triclinic Cu$_{8}$BaP$_{4}$ in P$\bar{1}$ by r2SCAN meta-GGA -> electronic density of states near the Fermi level (within about 0.4 eV) 0.302 states/eV per atom
trigonal SnW$_{2}$NbS$_{8}$ in P3m1 by MS1 -> electronic density of states near the Fermi level (within about 0.4 eV) 0.226 states/eV per atom
rhombohedral Ga$_{4}$PSb$_{3}$ in R3m, In$_{\mathrm{Ga}}$ center (site 1 of 4), 1 out of 16 by DFT (PBEsol) -> electronic density of states near the Fermi level (within about 0.4 eV) 0.067 states/eV per atom
hexagonal Zn$_{3}$Cu$_{2}$Y in P6/mmm, Pt$_{\mathrm{Cu}}$ center, 1 out of 12 by r2SCAN meta-GGA -> electronic density of states near the Fermi level (within about 0.4 eV) 0.444 states/eV per atom